First-principles data

When tetragonal yttrium oxytelluride in I4/mmm is calculated with diffusion Monte Carlo on cohesion (with LDA's fixed nodes, against r2SCAN), the correction by diffusion Monte Carlo to the cohesive energy is 0.19 eV per atom.
When orthorhombic EuGaO3 in Pnma is calculated with PBEsol, the energy to lift an f electron into the empty bands, in the Hubbard-I limit is 8.8 eV.
We ran PBE on rhombohedral manganese(II) chloride in R-3m and found that its largest atomic moment is 4.35 μB, its magnetisation is 0.00 T and its lead of parallel spins over the best other order is -17 meV per magnetic atom.
We ran r2SCAN on cubic Ca2CdLi in Fm-3m and found that its volume is 29.0 Å³/atom.